DFT results

## SF6 adsorbed on fluorinated bixbyite Y2O3(111), with 3.1 bridging F per nm², coverage 0.52 per nm², intact
r2SCAN+rVV10 results
adsorbate charge state from Bader charge analysis (net charge, electron gain negative): -0.03 e
adsorption-induced vacuum level shift: -0.24 eV